monoclinic zirconia, H_i-H_i, charge -1, spin 1/2, about C1 symmetry, nucleus: Zr with 7 O at 2.06 to 2.28 Å, 3.32 Å from the atom with the most spin by DFT-HSE06 (remark: hardly checked against measurements for such a metal; this charge is never the stable one; the orbital term is left out, and may be large; the isotropic part lacks core polarization) → ⁹¹Zr anisotropic hyperfine coupling constant b (A∥ = a + 2b) -1.21 MHz